First-principles data

K2CoSiO4 (space group Pca21) by r²SCAN+U shifted to the HSE06 gap => n∞ 1.66, electronic dielectric constant 2.75, real refractive index (589 nm) 1.68, long-wavelength Δn 0.003, birefringence Δn at 589 nm 0.003, Abbe's number 46
Zn2InTaN4 (space group Pmn21) by r²SCAN shifted to the HSE06 gap => n∞ 2.40, electronic dielectric constant 5.76, real refractive index (589 nm) 2.49, long-wavelength Δn 0.053, birefringence Δn at 589 nm 0.066, Abbe's number 21